DFT results

Formula & Space group & Theory & Remark & E$_{mix}$ (ref. InSe and GaSe, both R3m) [meV per atom] \\
\hline
In$_3$GaSe$_4$ & Pm & LDA & doubtful: it includes the strain energy of another functional's geometry & 10.84 \\